Simulation summary

Task: estimate the r2SCAN+rVV10 on r2SCAN geometries result for an extra Mo atom in amorphous Hf2Si2O5N2 (charge +4, Fermi level at mid-gap, mean over cells' lowest sites) (remark: not checked against measurements; a learned potential made the glass).
Answer: solution energy relative to bulk Mo 3.31 eV and dissolution energy with respect to a free Mo atom -2.68 eV

Task: estimate the r2SCAN meta-GGA result for the (001) face of titanium oxide (TiO₂) (#141) (anatase structure, 19.2 Å slab, relaxed in the 1×1 cell, cut between atomic planes 1.58 Å apart, with O outermost on both sides) (remark: may be a surface state).
Answer: ionisation potential (vacuum level minus highest occupied level) 6.84 eV

Task: estimate the HSE06 hybrid DFT result for Sn on Ga's site next to interstitial O in β-Ga2O3 (C2/m) (charge 0, spin 1/2, on the Ga site with 6 O at a mean 2.00 Å, about C1 symmetry, nucleus: O with 2 Ga at 2.01 to 2.22 Å, 2 O at 2.11 to 2.15 Å and 1 Sn at 2.20 Å, part of the defect and with the most spin) (remark: this charge is never the stable one).
Answer: spin-up minus spin-down p occupation in the atom's PAW sphere 0.580 electrons

Task: estimate the r2SCAN meta-GGA result for wurtzite GaN with Mg on 8.33% of the cation sites and Ti on 8.33% of the cation sites ((0001) film at +2% biaxial strain, one quasi-random Ga40Mg4Ti4N48 cell, uniform polarization reversal through the layered hexagonal structure) (remark: the same calculation in r2SCAN+rVV10 missed its lab check; real films switch at far lower fields).
Answer: homogeneous-switching coercive field from the path's steepest slope, forward 28.8 MV/cm and intrinsic E_c from the steepest slope of the path (backward) 27.8 MV/cm